Computed values

| crystal | symmetry | case | functional | remark | result |
|---|---|---|---|---|---|
| monoclinic ZrO2 | P21/c, No. 14 | H–N complex (H_i–N_O), charge +1, spin 1/2, on the O site with 3 Zr at a mean 2.09 Å, about C1 symmetry, nucleus: Zr with 6 O at 2.10 to 2.22 Å, 1 N at 2.22 Å and 1 H at 2.38 Å, 2.22 Å from the atom with the most spin | DD-PBE0 on HSE06 geometries | this charge is never the stable one; the isotropic part is numerically unsure by about 3 MHz; the isotropic part lacks core polarization | ⁹¹Zr isotropic hyperfine coupling constant 4.26 MHz |
| Cu2O(100) with 5.6 bridging OH/nm² (model of native copper oxide) | - | reaction O-H* + HfCp2Me2 → O-Hf(C5H5)2Me* + CH4 (HfCp2Me2 = bis(cyclopentadienyl)dimethylhafnium), 1.43 nm² cell | rev-vdW-DF2//r2SCAN+rVV10 | r2SCAN+rVV10 missed its lab check on barriers | activation barrier from the adsorbed state 0.48 eV; ΔE_TS (vs. separated reactants) -0.27 eV |
| amorphous Al2O3 surface with F at an areal density of 7.2 atoms/nm² | - | surface F atom (bonded to Al, and to Al of the adsorbate; 0.4 Å above the adsorbate-free surface's top heavy atom) beside intact adsorbed AlCl3, coverage 0.90 per nm² | r2SCAN ΔSCF on r2SCAN+rVV10 geometries | its lab check passed, but had no case like this; one small patch, and a learned potential made the glass; the surface is metastable, as it has a lower form; a bond of the surface opens | fluorine 1s ionisation energy referred to the adsorbate-free surface's vacuum level after calibration against a single measured line 693.86 eV |
| Lu-doped InGaZnO4 (R3m, 6.25% of Zn sites, 7.7×10²⁰ cm⁻³) | - | crystal with Ga and Zn in separate layers, periodic array of neutral dopants, at the undoped r2SCAN lattice, no spin-orbit coupling | LAK on r2SCAN geometries | not checked against measurements | Fermi energy measured from the bottom of the conduction band 0.959 eV |
| clean Cu(111) surface | - | reaction [CH2O3S]H* + RuO4 → [CH2O3S]ORuO2(OH)* at a full inhibitor layer of methanesulfonic acid (bound by MeSO3H → CH3SO3* + ½ H2; 5.4 per nm²), 1.48 nm² cell | r2SCAN+rVV10 | an unconfirmed saddle; the reference layer relaxed to a lower form | d_TS(H–O), reacting atoms 1.06 angstrom; d_TS(C–O), reacting atoms 2.20 angstrom; d_TS(C–H), reacting atoms 1.59 angstrom |
| wurtzite GaN | P63mc | interstitial F, charge 0, spin 1/2, about Cs symmetry, nucleus: Ga with 1 F at 1.87 Å and 3 N at 1.90 to 1.92 Å, 3.03 Å from the atom with the most spin | r2SCAN on HSE06 geometries | this charge is never the stable one; the isotropic part lacks core polarization; in a test radical the isotropic part was over 25% off the all-electron value | gallium-69 contact hyperfine constant -3.24 MHz; b(⁶⁹Ga) (axial hf term, A∥ = a + 2b) 0.13 MHz |
| HCOO adsorbed on Mo(321) | - | 1.11 nm² cell | rev-vdW-DF2 | - | Φ at 5.4 adsorbates per nm² 3.48 eV; average Bader charge per adsorbate at a coverage of 5.4 nm⁻² -0.69 e; Φ at 8.1 adsorbates per nm² 4.30 eV; average Bader charge per adsorbate at a coverage of 8.1 nm⁻² -0.74 e; Φ at 9.0 adsorbates per nm² 4.30 eV; average Bader charge per adsorbate at a coverage of 9.0 nm⁻² -0.68 e |
| InGaZnO4 | P2/m | Al on Ga's site next to Li on Zn's site, Ga and Zn ordered in rows, charge -1 | r²SCAN | such values missed their lab check | initial-state O 1s core-level binding energy shift relative to the pristine crystal for an atom 1.2 Å from the defect center -0.90 eV; initial-state O 1s core-level binding energy shift relative to the pristine crystal for an atom 1.5 Å from the defect center -0.93 eV; initial-state O 1s core-level binding energy shift relative to the pristine crystal for an atom 2.6 Å from the defect center -0.79 eV; initial-state ΔE_B(O 1s), defective minus perfect crystal, for a single atom 2.7 Å from the defect centre (lower signed value of 2 site types there) -0.67 eV; initial-state O 1s core-level shift (CLS, binding-energy scale) from pristine bulk for one atom in the shell 2.7 Å from the defect center, higher in value of the shell's 2 site classes -0.57 eV; initial-state O 1s core-level binding energy shift relative to the pristine crystal for an atom 2.8 Å from the defect center -0.81 eV |
| Ti5Si3 | P63/mcm, No. 193 | bound O–vacancy pair, with the vacancy on the Ti site,, the lowest of the inequivalent Ti sites, O next to 5 Ti | PBEsol on rescaled r2SCAN geometries | not checked against measurements; includes the vacancy's move to another kind of site; a site further from the vacancy may bind it more | binding energy E_b between the vacancy and the O interstitial (zero-point vibrations omitted, positive if binding is favourable) -0.64 eV; O–vacancy binding energy (relative to interstitial O, positive for attraction, with r2SCAN ZPE correction) -0.64 eV |
| complex formation in water (C9H6NO⁻ + [Ru(H2O)6]³⁺ ⇌ [Ru(C9H6NO)(H2O)4]²⁺ + 2 H2O) | - | ligand, in any protonation state: 8-hydroxyquinolinate | ωB97M-V/C-PCM//B3LYP-D4 with no outer waters | the same calculation in ωB97M-V/SMD missed its lab check | log₁₀ K_bind (25 °C) 46.5 |
| amorphous In-Zn oxide (In:Zn = 1:3) | - | O atom (neighbours Zn at 2.06 Å (which has 4 O), In at 2.11 Å (5 O), In at 2.25 Å (6 O), In at 2.33 Å (6 O), Zn at 2.50 Å (5 O); H at 2.30 Å; 2.3 Å from the defect) at interstitial H (charge 0; as H on metal; nearest metals Zn at 1.7 Å, Zn at 1.8 Å, Zn at 2.8 Å, Zn at 2.9 Å and In at 2.9 Å) | LAK on r2SCAN geometries | a learned potential made the glass; the structure isn't a minimum in HSE06; this form is never the stable one in HSE06 | site-projected s spin magnetisation (PAW sphere) 0.005 electrons; p-electron spin moment of the atom within its PAW sphere 0.094 electrons |
| clean TiN(100) slab | - | surface Ti atom (bonded to 5 N, and to N of the adsorbate; 0.2 Å below the adsorbate-free surface's top heavy atom) beside reacted trisilylamine (rearranged), coverage 0.86 per nm² | r2SCAN ΔSCF on r2SCAN+rVV10 geometries | its lab check passed, but had no case like this; other products may be lower | ΔBE(Ti 2p3/2) vs. the substrate peak -0.11 eV; Ti 2p3/2 core-level shift excluding final-state screening, relative to the same line of the substrate -0.09 eV; screening component of the substrate-referenced titanium 2p3/2 binding-energy shift -0.02 eV |
| amorphous In-Ga-Zn oxide (In:Ga:Zn = 3:1:1) | - | O atom (bonded to 2 In and 1 Zn; 2.55 Å from the defect) at interstitial H (charge -1; as H on metal; nearest metals Zn at 1.7 Å, In at 1.9 Å, Zn at 2.3 Å, In at 2.7 Å and In at 3.3 Å) | r²SCAN | such values missed their lab check; a learned potential made the glass; usually not the lowest form at this charge; includes a lasting rearrangement of the glass | NQCC C_Q for ¹⁷O -3.01 MHz; EFG asymmetry parameter η 0.33 |
| amorphous Si30B8O72 (borosilicate glass, 4 B : 15 Si) | - | reaction Si-O + H2O → Si-OH + H-O of one molecule with one Si-O bond, mean over 3 typical bonds | rev-vdW-DF2 on r2SCAN+rVV10 geometries | the same calculation in r2SCAN+rVV10 missed its lab check on reaction energies; the glass is a bond-switching model | net reaction energy E_rxn (reference: molecule in vacuum and empty glass matrix, negative values favorable) 0.39 eV |
| silanol-terminated SiO2 (α-cristobalite, (101) face) with 4.9 single ≡Si–OH sites per nm² | - | C atom (in C4H9AlO; bonded to 3 H and Al) of the adsorbed product of the step O-AlMe(OiPr)* + H → O-AlMe(OCMe2)* + H2 (earlier: AlMe2(OiPr) monomer binds at O-H and loses Me as CH4), coverage 0.61 per nm² | HSE06 ΔSCF on r2SCAN+rVV10 geometries | not checked against measurements; the product may have lower forms | C 1s core-level shift (CLS) referenced to C coordinated by 3 H and Al in the free Al(CH3)2(OiPr) molecule -0.53 eV |
| NiSi | Pnma, No. 62 | random distribution of interstitial carbon, 12.0 per 100 lattice sites, begun on the site that a DFT search chose | r2SCAN on PBEsol geometries | the interstitials may not be on their most stable site; a cell changed shape, which a film might not allow; not fully relaxed | approximate relative contribution of nickel to the PDOS at E_F 79 %; approximate relative contribution of silicon to the PDOS at E_F 15 %; approximate relative contribution of carbon to the PDOS at E_F 6 % |
| oxygen interstitial defect in amorphous In-Ga-Zn oxide of metal composition In:Ga:Zn = 2:1:2 | - | at a site where it rests at charge 0 as a peroxide ion, with O bonded to Ga at 2.12 Å, In at 2.23 Å, and O bonded to Ga at 1.94 Å, Zn at 1.97 Å | r²SCAN | a learned potential made the glass; not checked against measurements, and a related check on crystals missed; a single hole may be bound too weakly; one site in one model | E_CBM - E(0/1−) 0.41 eV; E_CBM - E(1−/2−) 0.71 eV; E(0/1−) - E_VBM 0.84 eV; E(1−/2−) - E_VBM 0.54 eV |
| otherwise clean GaAs(111)A-2×2 | - | reaction AsH3(g) + CH3* → AsH2* + CH4(g) (exchange with a surface group; the molecule's H atom bonds to the surface group's C atom, and the rest of the molecule stays on the surface) at a surface Ga atom, a neighbouring As bears H, 1.66 nm² cell | r2SCAN+rVV10 | - | Bader net atomic charge on the reacting Ga atom, transition state 0.87 e; Bader net atomic charge on the reacting C atom, transition state -0.43 e; Bader net atomic charge on the reacting As atom, transition state 0.29 e; Bader net atomic charge on the reacting H atom, transition state 0.17 e |
| reaction Al(CH3CH(CH2)CH3)2(N(CH3)2)* → Al(CH3CH(CH2)CH3)(N(CH3)2)* + CH3CH(CH2)CH3* on Al-terminated Al3Ta(110) | - | - | r2SCAN+rVV10//rev-vdW-DF2 | this method puts whole depositions too far uphill | reaction energy at infinite separation of the adsorbed species 0.01 eV |
| [Fe(H3SiO4)(H2O)5]⁺ in aqueous solution | - | octahedral, quintet, ligand bound by 1 O, protonated at O ×3; ligand, in any protonation state: silicate | B3LYP-D4/C-PCM with no outer waters | - | bond length between Fe and the ligand O atom 1.969 angstrom; shortest iron–water bond length 2.181 angstrom; Fe–H2O bond length (max) 2.260 angstrom |
| w-AlN:Y with Y at 8.33% of cation sites | - | (0001) film at +1% biaxial strain, one quasi-random Al44Y4N48 cell, single domain | PBEsol | the same calculation in r2SCAN+rVV10 missed its lab check | effective d33 of a film clamped by its substrate, along the film normal 7.24 pm/V |
| RuAl (CsCl prototype), Σ5 (310)[001] symmetric tilt GB, Cl on Ru site | - | one solute atom per 0.84 nm² | r²SCAN | not checked against measurements | segregation energy at the most stable site, relative to a substitutional site in bulk RuAl (negative = favorable segregation) -1.83 eV |
| vapor-phase abstraction reaction of RuCl2(CO)3 with hydrogen atoms producing RuCl(CO)3 and HCl | - | - | PW6B95-D3(BJ)//ωB97X-D3(BJ) | the same calculation in ωB97M-V missed its lab check on transition metals' reaction enthalpies | Δ_rH(298 K) -139.9 kJ/mol |
| amorphous Ga2O3 | - | Ga atom (bonded to 4 O; 3.51 Å from the defect) at an O vacancy (charge +2; the missing O was bonded to 4 Ga; nearest metals Ga at 1.9 Å, Ga at 2.1 Å, Ga at 2.4 Å, Ga at 2.6 Å and Ga at 3.1 Å) | LAK on r2SCAN geometries | such values missed their lab check; a learned potential made the glass | ⁷¹Ga quadrupolar coupling constant C_Q -15.8 MHz |
| In-Ga-Zn oxide (amorphous, 1:3:2 metal atomic ratio) | - | Ga atom (bonded to 4 O; 3.50 Å from the defect) at interstitial H (charge -1; as H on metal; nearest metals Zn at 1.6 Å, Ga at 1.8 Å, Zn at 2.8 Å, Zn at 2.9 Å and Ga at 2.9 Å) | r²SCAN | not checked against measurements; a learned potential made the glass; usually not the lowest form at this charge; without the cell's charged background, about 0.2 eV higher per unit of positive charge; with the core hole its sign may differ | Ga 1s XPS binding energy shift (initial-state approximation) referenced to the mean of all Ga sites in the defect-free film 0.11 eV; ΔE_B(Ga 1s, initial state) with respect to the same site in the defect-free cell -0.10 eV |
| tin-doped R3m InGaZnO4 with a dopant concentration of 3.1×10²¹ cm⁻³ (25% of the gallium sites) | - | crystal with Ga and Zn in separate layers, periodic array of neutral dopants, at the undoped r2SCAN lattice, no spin-orbit coupling | LAK on r2SCAN geometries | not checked against measurements | Fermi level relative to the conduction band minimum of the undoped host at the same electron concentration with a jellium background 1.961 eV |
| N-for-O substitution in amorphous In-Ga oxide with 1 In to every 1 Ga | - | at an O site originally bonded to Ga at 1.83 Å, In at 2.09 Å, In at 2.10 Å, Fermi level at the conduction band minimum, against ½N2 and ½O2 | HSE06 (relaxed in HSE06) | a learned potential made the glass; not checked against measurements, and a related check on crystals missed; one site in one model; includes a lasting rearrangement of the glass | defect formation energy, q = +1 6.55 eV |
| β-Si3N4(0001) surface with 6.0 NH2 and 6.0 NH groups per nm² | - | C atom (in C4H12NSi; bonded to 3 H and C; one of 2 alike) of the adsorbed product of the step N-H* + SiH2(NEt2)2 → N-SiH2(NEt2)* + HNEt2, coverage 0.67 per nm² | r2SCAN+rVV10 | the product may have lower forms | C-H bond distance 1.09 angstrom; C–C bond length 1.53 angstrom; height h above the top non-H atom of the adsorbate-free slab 3.3 angstrom |
| BN | F-43m | in tension along [111], other stresses relaxed | r²SCAN | - | Young's modulus E in the linear elastic regime 996 GPa |
| w-ZnO:Cd with Cd at 25% of cation sites | - | (0001) film at +1% biaxial strain, one quasi-random Zn36Cd12O48 cell | r2SCAN+rVV10 | - | V per cation 25.49 Å^3; c/a ratio 1.562; mean wurtzite u value 0.3888; (σ_xx + σ_yy)/2 with z along the plane normal, tensile positive 1.7 GPa |
| Ti2N | P42/mnm, No. 136 | neutral vacancy on the Ti sublattice (V_Ti), removed Ti referred to the pure element | PBEsol on rescaled r2SCAN geometries | not checked against measurements | ΔE_f 4.1 eV |
| gaseous Ni(acac)Cl | - | acac: acetylacetonate | ωB97M-V//ωB97X-D3(BJ) | the singlet is spin-contaminated, so the true gap may be twice this | spin-state splitting (singlet minus triplet) 40.6 kJ/mol |